DFT results

[r2SCAN+rVV10] initially bare Ni(100), after adsorbing 16.7 S per nm², 0.96 nm² cell (remark: a rebuilt layer, which a real surface needn't reach; from a provisional projection; its electronic state is in doubt): pre-modification mean ICOHP of intact back bonds to Ni for lifted surface Ni coordinated by 4 added S = -1.32 eV, bond-averaged ICOHP of the back bonds to Ni left intact by the modification (modified surface, outwardly displaced surface Ni bound to 4 added S) = -0.61 eV
[r2SCAN+rVV10] initially clean NiSi(010) (Pnma setting, b the shortest axis) after adsorption of 10.6 Br/nm², 1.13 nm² slab cell (remark: a rebuilt layer, which a real surface needn't reach; from a provisional projection; the starting surface has a lower form): initial mean ICOHP of the Si–Ni back bonds that survive modification, for surface Si that ends up lifted and bonded to 3 added Br = -2.27 eV, average ICOHP(Si–Ni) after modification over the back bonds that remain intact for a lifted surface Si bound to 3 added Br = -3.33 eV